Relaxed structures from a DFT study of the Si vacancy at the C core of the 90° Shockley partial in SiC (F-43m)

They can include metastable forms and reference structures, such as a clean host or a free molecule. Learned potentials proposed many of the starting structures, and made any amorphous part.

The defect in the dipole's cell (C288Si287, charge -2), relaxed in r2SCAN:
575
Lattice="15.0888 -15.1411 0.0158 16.9147 15.1411 -0.0209 0 0 12.3218" pbc="T T T"
C 15.708 -12.926 0.016
Si 17.456 -12.286 0.016
C 12.054 -10.418 0.012
C 17.393 -10.4 0.01
Si 13.833 -9.779 0.012
C 8.444 -7.902 0.012
C 13.82 -7.884 0.007
Si 15.604 -7.253 0.006
C 15.641 -5.364 0.004
C 20.91 -5.392 0.005
Si 22.677 -4.786 0.023
Si 6.601 -4.705 0.011
C 22.694 -2.934 0.023
C 27.787 -2.852 0.032
C 6.524 -2.81 0.008
Si 2.867 -2.2 0.016
Si 14.035 -2.197 0.001
Si 29.511 -2.205 0.015
C 2.609 -0.311 0.038
C 14.3 -0.312 0.001
Si 0.799 0.322 0.013
Si 27.374 0.29 0.023
Si 6.051 0.358 0.02
C 27.265 2.181 0.01
Si 23.584 2.622 -0.001
Si 29.036 2.824 0.001
Si 12.829 2.903 -0.002
C 18.159 4.732 -0.006
C 12.867 4.772 0.004
Si 19.959 5.342 -0.007
Si 25.358 5.299 -0.003
Si 14.631 5.385 0
C 9.335 7.249 -0.004
C 19.97 7.245 -0.003
C 14.632 7.266 0.007
Si 11.095 7.874 0.019
Si 16.398 7.893 0
Si 21.762 7.868 0
C 11.063 9.739 0.047
C 16.356 9.781 0.002
C 21.733 9.776 -0.005
Si 12.795 10.405 0.017
Si 18.122 10.409 -0.004
C 18.022 12.298 -0.007
Si 10.919 0.5 0.137
Si 24.392 -2.189 0.202
Si 8.819 0.503 1.165
C 9.408 -2.738 1.45
C 20.031 -10.369 1.532
Si 16.503 -9.772 1.549
C 11.129 -7.891 1.547
C 16.487 -7.886 1.546
C 21.773 -7.882 1.537
Si 12.927 -7.254 1.549
Si 18.256 -7.25 1.544
Si 23.543 -7.285 1.549
C 12.963 -5.354 1.547
C 18.283 -5.372 1.543
C 7.549 -5.31 1.546
Si 20.056 -4.756 1.544
Si 9.366 -4.668 1.509
Si 14.769 -4.727 1.545
C 20.13 -2.878 1.541
C 14.878 -2.836 1.546
Si 11.34 -2.152 1.525
Si 16.698 -2.202 1.537
C 22.227 -0.408 1.475
C 16.947 -0.317 1.523
Si 18.782 0.305 1.492
Si 30.141 0.313 1.524
C 3.261 2.227 1.538
C 13.652 2.225 1.538
C 18.973 2.196 1.517
C 8.452 2.319 1.466
Si 26.286 2.701 1.549
Si 20.815 2.783 1.512
Si 4.983 2.902 1.519
Si 10.204 2.95 1.524
Si 15.433 2.853 1.536
C 15.497 4.743 1.539
C 20.857 4.692 1.525
C 26.251 4.652 1.54
C 10.22 4.8 1.537
Si 22.676 5.273 1.537
Si 6.697 5.404 1.508
Si 11.989 5.392 1.542
Si 17.279 5.368 1.534
C 22.676 7.218 1.534
C 17.29 7.262 1.539
Si 13.74 7.892 1.545
Si 19.072 7.886 1.536
C 13.698 9.772 1.549
C 19.038 9.784 1.537
Si 15.449 10.409 1.54
Si 20.82 10.421 1.534
C 15.351 12.294 1.532
Si 17.093 12.934 1.529
C 16.871 14.824 1.52
C 13.051 -12.932 1.555
Si 14.81 -12.297 1.557
C 14.738 -10.407 1.551
Si 11.132 -9.81 1.554
Si 7.547 -7.25 1.552
C 23.533 -5.441 1.557
Si 25.273 -4.793 1.613
C 3.821 -2.819 1.558
Si 21.902 -2.28 1.55
Si 5.608 -2.15 1.57
Si 26.916 -2.228 1.606
C 26.637 -0.397 1.573
C 5.334 -0.261 1.616
C 11.762 -0.297 1.589
Si 3.477 0.34 1.568
Si 13.508 0.331 1.557
C 24.445 1.973 1.563
C 11.983 7.257 1.553
C 25.23 -2.946 1.698
Si 24.181 -0.017 1.69
C 9.095 -0.278 2.894
Si 8.601 -2.108 3.022
C 19.575 -0.338 3.047
Si 21.401 0.253 2.98
Si 27.498 0.275 3.038
Si 7.58 2.947 3.015
C 7.58 4.801 3.042
C 15.714 -12.927 3.096
Si 17.463 -12.288 3.097
C 12.06 -10.415 3.093
C 17.395 -10.404 3.089
Si 13.837 -9.778 3.091
Si 19.148 -9.761 3.082
C 8.443 -7.897 3.092
C 13.824 -7.885 3.087
C 19.128 -7.89 3.083
Si 15.605 -7.253 3.086
Si 20.891 -7.274 3.08
Si 10.236 -7.237 3.083
C 15.641 -5.365 3.084
C 20.896 -5.421 3.084
C 10.255 -5.307 3.071
Si 22.662 -4.847 3.091
Si 12.079 -4.705 3.086
Si 17.427 -4.731 3.082
Si 6.652 -4.648 3.091
C 22.668 -3.031 3.088
C 27.839 -2.888 3.117
C 12.164 -2.805 3.095
C 17.531 -2.847 3.079
C 6.643 -2.676 3.093
Si 2.861 -2.202 3.092
Si 14.027 -2.188 3.089
Si 19.323 -2.221 3.074
C 2.619 -0.31 3.091
C 14.304 -0.306 3.109
C 29.346 -0.324 3.075
Si 0.813 0.321 3.079
Si 10.872 0.349 3.09
Si 16.114 0.324 3.081
C 21.68 2.138 3.068
C 11.018 2.242 3.059
C 16.292 2.215 3.072
C 27.272 2.175 3.084
C 5.824 2.349 3.071
Si 23.565 2.654 3.112
Si 18.097 2.838 3.061
Si 29.042 2.828 3.074
Si 12.795 2.86 3.074
C 23.568 4.62 3.09
C 12.847 4.744 3.081
C 18.165 4.735 3.069
Si 19.966 5.346 3.066
Si 25.357 5.307 3.076
Si 9.343 5.404 3.073
Si 14.62 5.372 3.078
C 9.335 7.256 3.081
C 14.624 7.256 3.083
C 19.979 7.256 3.072
Si 11.101 7.865 3.097
Si 16.393 7.888 3.079
Si 21.778 7.882 3.071
C 11.079 9.719 3.12
C 16.352 9.777 3.08
C 21.763 9.815 3.071
Si 12.814 10.382 3.098
Si 18.118 10.406 3.076
C 18.018 12.297 3.071
Si 14.46 12.929 3.078
Si 6.013 0.497 3.219
Si 24.355 -2.363 3.278
C 23.884 -0.566 3.724
Si 8.108 0.508 4.252
C 22.338 -0.511 4.386
C 13.052 -12.932 4.639
Si 14.814 -12.297 4.638
C 14.739 -10.406 4.633
C 20.029 -10.366 4.632
Si 11.152 -9.781 4.631
Si 16.505 -9.771 4.63
C 11.14 -7.874 4.624
C 16.488 -7.886 4.627
C 21.775 -7.882 4.621
Si 18.256 -7.252 4.623
Si 23.544 -7.281 4.638
Si 7.546 -7.243 4.63
Si 12.934 -7.247 4.625
C 12.969 -5.352 4.622
C 18.283 -5.375 4.623
C 23.541 -5.431 4.646
C 7.549 -5.308 4.631
Si 20.057 -4.764 4.62
Si 9.364 -4.668 4.622
Si 14.773 -4.726 4.624
C 20.134 -2.893 4.617
C 3.803 -2.838 4.627
C 14.884 -2.839 4.623
C 9.401 -2.737 4.62
Si 21.908 -2.328 4.603
Si 26.964 -2.266 4.65
Si 5.572 -2.151 4.631
Si 16.698 -2.2 4.617
C 26.776 -0.379 4.591
C 16.949 -0.316 4.615
Si 13.445 0.343 4.644
Si 18.759 0.313 4.587
Si 30.186 0.315 4.609
C 3.254 2.226 4.628
C 13.641 2.228 4.618
C 18.961 2.204 4.603
C 8.44 2.319 4.55
Si 20.792 2.805 4.592
Si 26.352 2.801 4.63
Si 4.979 2.907 4.623
Si 10.198 2.903 4.598
Si 15.43 2.851 4.612
C 15.495 4.742 4.618
C 20.849 4.709 4.608
C 26.284 4.708 4.62
C 10.215 4.77 4.609
Si 22.662 5.307 4.614
Si 6.698 5.401 4.594
Si 11.983 5.379 4.624
Si 17.279 5.366 4.612
C 11.981 7.246 4.636
C 22.671 7.237 4.613
C 17.288 7.259 4.618
Si 13.742 7.879 4.628
Si 19.071 7.881 4.614
C 13.707 9.752 4.634
C 19.033 9.777 4.615
Si 15.455 10.402 4.625
Si 20.814 10.411 4.612
C 15.367 12.288 4.621
Si 17.108 12.932 4.616
C 16.91 14.825 4.611
Si 25.3 -4.826 4.687
C 25.287 -2.986 4.748
Si 11.297 -2.153 4.652
C 5.16 -0.286 4.686
C 11.58 -0.267 4.693
Si 3.414 0.331 4.654
C 24.575 2.115 4.698
Si 25.016 0.237 4.92
C 7.824 -0.285 5.964
Si 21.525 0.252 6.021
Si 19.336 -2.218 6.146
Si 8.32 -2.141 6.095
C 19.643 -0.338 6.091
Si 16.105 0.326 6.147
Si 27.572 0.268 6.118
C 21.7 2.152 6.112
C 5.875 2.254 6.148
Si 18.09 2.84 6.143
Si 7.59 2.933 6.104
C 7.579 4.79 6.129
Si 9.344 5.391 6.149
C 15.714 -12.926 6.182
Si 17.46 -12.285 6.179
C 12.059 -10.412 6.174
C 17.396 -10.397 6.171
Si 13.838 -9.775 6.173
Si 19.148 -9.741 6.164
C 8.444 -7.884 6.173
C 13.823 -7.881 6.168
C 19.135 -7.869 6.164
Si 15.607 -7.251 6.167
Si 20.904 -7.251 6.161
Si 10.241 -7.242 6.163
C 15.642 -5.362 6.166
C 20.924 -5.381 6.164
C 10.27 -5.329 6.151
Si 22.696 -4.783 6.18
Si 6.601 -4.703 6.171
Si 12.09 -4.713 6.162
Si 17.429 -4.73 6.162
C 22.752 -2.903 6.178
C 27.843 -2.909 6.191
C 6.523 -2.808 6.169
C 12.195 -2.822 6.161
C 17.536 -2.843 6.158
Si 2.871 -2.201 6.181
Si 14.035 -2.195 6.162
C 2.618 -0.312 6.208
C 14.301 -0.31 6.162
C 29.369 -0.334 6.158
Si 0.814 0.321 6.188
Si 6.049 0.358 6.182
C 16.286 2.217 6.153
C 27.277 2.163 6.17
C 11.075 2.347 6.153
Si 23.555 2.747 6.176
Si 29.049 2.833 6.163
Si 12.829 2.904 6.159
C 18.159 4.734 6.153
C 23.558 4.672 6.163
C 12.866 4.773 6.166
Si 19.959 5.346 6.15
Si 25.356 5.328 6.155
Si 14.63 5.385 6.163
C 9.337 7.244 6.16
C 19.97 7.247 6.156
C 14.631 7.266 6.171
Si 11.101 7.858 6.184
Si 16.398 7.891 6.163
Si 21.762 7.871 6.156
C 11.077 9.716 6.215
C 16.356 9.779 6.167
C 21.732 9.778 6.154
Si 12.82 10.365 6.178
Si 18.123 10.407 6.16
C 18.025 12.297 6.161
Si 14.466 12.914 6.164
Si 24.522 -2.323 6.324
Si 10.919 0.499 6.298
C 25.059 -0.503 6.741
Si 8.819 0.503 7.327
C 26.574 -0.482 7.502
C 9.408 -2.736 7.611
C 22.174 -0.384 7.628
C 8.452 2.318 7.628
C 13.057 -12.932 7.719
Si 14.816 -12.295 7.72
C 14.74 -10.405 7.713
C 20.032 -10.367 7.693
Si 11.133 -9.802 7.712
Si 16.506 -9.769 7.711
C 11.13 -7.886 7.707
C 16.49 -7.883 7.707
C 21.774 -7.879 7.699
Si 12.928 -7.251 7.709
Si 23.543 -7.285 7.713
Si 7.547 -7.24 7.716
Si 18.26 -7.246 7.704
C 12.964 -5.352 7.708
C 18.29 -5.367 7.702
C 23.536 -5.437 7.721
C 7.549 -5.304 7.708
Si 9.367 -4.665 7.67
Si 14.77 -4.726 7.706
Si 20.064 -4.747 7.703
C 20.148 -2.867 7.693
C 3.823 -2.82 7.723
C 14.879 -2.835 7.707
Si 21.923 -2.265 7.701
Si 26.953 -2.313 7.732
Si 5.609 -2.15 7.734
Si 11.34 -2.15 7.686
Si 16.697 -2.2 7.697
C 16.947 -0.315 7.683
Si 3.48 0.341 7.737
Si 13.509 0.332 7.719
Si 18.777 0.31 7.652
Si 30.153 0.315 7.709
C 3.263 2.228 7.702
C 13.653 2.226 7.7
C 18.969 2.199 7.678
Si 26.273 2.733 7.7
Si 20.804 2.796 7.673
Si 4.984 2.904 7.682
Si 10.204 2.949 7.686
Si 15.433 2.854 7.697
C 15.498 4.744 7.701
C 20.854 4.702 7.689
C 26.248 4.669 7.692
C 10.22 4.799 7.7
Si 22.663 5.31 7.709
Si 6.697 5.405 7.67
Si 11.99 5.389 7.708
Si 17.28 5.368 7.697
C 22.672 7.238 7.702
C 11.983 7.254 7.724
C 17.29 7.261 7.702
Si 13.741 7.887 7.716
Si 19.073 7.885 7.699
C 13.7 9.766 7.729
C 19.039 9.783 7.701
Si 15.451 10.403 7.712
Si 20.821 10.421 7.697
C 15.355 12.289 7.712
Si 17.097 12.931 7.703
C 16.875 14.823 7.703
Si 25.284 -4.825 7.791
C 5.336 -0.261 7.781
C 11.762 -0.296 7.75
C 24.393 2.111 7.756
C 25.257 -2.986 7.877
Si 23.92 0.248 7.971
C 9.096 -0.278 9.056
C 12.052 -10.421 9.25
Si 19.15 -9.757 9.244
C 13.822 -7.887 9.248
C 19.132 -7.884 9.244
Si 15.605 -7.253 9.246
Si 20.896 -7.263 9.241
Si 10.236 -7.236 9.244
C 15.643 -5.365 9.244
C 20.905 -5.404 9.243
C 10.256 -5.307 9.232
Si 12.079 -4.705 9.247
Si 17.429 -4.73 9.242
C 22.684 -2.983 9.242
C 17.535 -2.846 9.237
Si 14.027 -2.189 9.25
Si 19.327 -2.221 9.232
Si 8.602 -2.108 9.184
C 19.566 -0.335 9.212
C 29.229 -0.327 9.214
Si 16.115 0.324 9.243
Si 21.37 0.262 9.176
Si 27.331 0.286 9.164
C 11.019 2.242 9.221
C 16.293 2.215 9.234
C 21.668 2.151 9.231
C 27.254 2.175 9.212
C 5.825 2.35 9.233
Si 18.097 2.837 9.226
Si 29.034 2.822 9.224
Si 7.581 2.948 9.177
Si 12.796 2.859 9.236
C 12.848 4.743 9.245
C 18.165 4.734 9.233
C 7.581 4.803 9.204
Si 19.965 5.347 9.234
Si 25.356 5.314 9.241
Si 9.343 5.406 9.235
Si 14.62 5.371 9.243
C 9.334 7.259 9.245
C 19.98 7.257 9.237
Si 16.394 7.887 9.245
Si 21.776 7.888 9.241
C 16.352 9.776 9.249
C 21.763 9.817 9.237
Si 18.118 10.405 9.242
C 18.017 12.296 9.24
C 15.715 -12.925 9.261
Si 17.464 -12.286 9.26
C 17.396 -10.401 9.251
Si 13.833 -9.78 9.251
C 8.443 -7.894 9.253
Si 22.67 -4.819 9.253
Si 6.653 -4.647 9.255
C 27.805 -2.862 9.304
C 12.164 -2.805 9.256
C 6.644 -2.676 9.256
Si 2.86 -2.202 9.259
Si 29.522 -2.211 9.263
C 2.616 -0.309 9.26
C 14.305 -0.306 9.27
Si 0.809 0.323 9.253
Si 10.872 0.349 9.252
Si 23.546 2.722 9.293
C 23.558 4.655 9.271
C 14.624 7.256 9.252
Si 11.099 7.868 9.271
C 11.071 9.724 9.307
Si 12.802 10.39 9.278
Si 24.364 -2.293 9.422
Si 6.016 0.498 9.382
C 23.946 -0.397 9.85
Si 8.11 0.509 10.413
C 22.362 -0.473 10.565
C 24.977 0.374 10.613
C 26.455 -0.253 10.746
C 8.441 2.321 10.712
C 13.034 -12.932 10.792
Si 14.803 -12.301 10.797
C 14.734 -10.409 10.793
C 20.03 -10.364 10.793
Si 11.144 -9.795 10.791
Si 16.502 -9.773 10.79
C 11.135 -7.883 10.783
C 16.486 -7.887 10.787
C 21.774 -7.878 10.781
Si 12.931 -7.252 10.786
Si 18.256 -7.251 10.784
Si 23.541 -7.271 10.798
Si 7.546 -7.248 10.796
C 12.967 -5.355 10.782
C 18.284 -5.373 10.783
C 23.528 -5.419 10.806
C 7.549 -5.312 10.794
Si 20.059 -4.758 10.782
Si 9.364 -4.67 10.784
Si 14.772 -4.729 10.785
C 20.137 -2.884 10.772
C 3.805 -2.838 10.79
C 14.885 -2.841 10.783
C 9.402 -2.739 10.781
Si 21.914 -2.306 10.772
Si 5.573 -2.151 10.793
Si 11.297 -2.154 10.813
Si 16.7 -2.202 10.778
Si 26.861 -2.195 10.827
C 5.162 -0.286 10.847
C 16.95 -0.317 10.778
Si 3.416 0.332 10.815
Si 13.445 0.342 10.806
Si 18.759 0.31 10.761
Si 30.102 0.316 10.768
C 24.622 1.935 10.785
C 3.255 2.227 10.789
C 13.642 2.227 10.78
C 18.96 2.201 10.768
Si 15.431 2.849 10.775
Si 20.791 2.801 10.766
Si 26.346 2.767 10.781
Si 4.979 2.909 10.784
Si 10.199 2.905 10.759
C 15.496 4.74 10.78
C 20.849 4.705 10.776
C 26.272 4.682 10.775
C 10.216 4.772 10.77
Si 22.661 5.304 10.794
Si 6.698 5.404 10.755
Si 11.984 5.381 10.787
Si 17.28 5.364 10.775
C 11.981 7.249 10.802
C 22.671 7.235 10.785
C 17.289 7.257 10.781
Si 13.739 7.887 10.794
Si 19.072 7.88 10.778
C 13.698 9.767 10.805
C 19.035 9.776 10.778
Si 15.447 10.409 10.789
Si 20.815 10.412 10.776
C 15.346 12.298 10.785
Si 17.09 12.936 10.778
C 16.861 14.827 10.764
Si 25.268 -4.778 10.863
C 25.207 -2.916 10.934
C 11.58 -0.268 10.855
C 7.826 -0.286 12.125
Si 21.553 0.236 12.211
Si 19.145 -9.744 12.325
C 19.13 -7.874 12.325
Si 10.238 -7.251 12.325
Si 20.897 -7.256 12.323
C 10.269 -5.335 12.312
Si 12.089 -4.717 12.323
Si 17.428 -4.732 12.323
C 12.195 -2.825 12.322
C 17.536 -2.845 12.319
Si 19.337 -2.221 12.309
Si 8.321 -2.142 12.256
C 19.65 -0.345 12.259
C 29.258 -0.32 12.303
Si 16.104 0.324 12.31
C 21.706 2.129 12.276
C 16.286 2.214 12.315
C 5.876 2.255 12.308
C 11.075 2.348 12.314
Si 18.091 2.838 12.308
Si 7.59 2.935 12.264
C 23.578 4.603 12.311
C 7.579 4.791 12.289
Si 9.344 5.395 12.308
